Calculated properties

We ran DFT-r2SCAN on RbK7ZnSn (space group P3m1) and found that its phonon-limited resistivity at 300 K along the most conductive direction (r2SCAN) is 4.78 uOhm cm, its ratio of the largest to the smallest principal resistivity calculated with r2SCAN is 20.76, its ρ$_{ph}$(77 K) from Ziman's formula with r2SCAN is 1.58 uOhm cm, its r2SCAN phonon-limited TCR at 300 K is 0.34 % per K, its Drude momentum relaxation time at T = 300 K calculated with r²SCAN is 69.3 fs and its r2SCAN plasma frequency is 3.18 eV.
We ran r²SCAN, for the best-conducting or the mean polarisation on BaIr2P2 (space group I4/mmm) and found that its lowest plasmon excitation energy (polarization-averaged or polarized along the best-conducting direction) is 13.80 eV.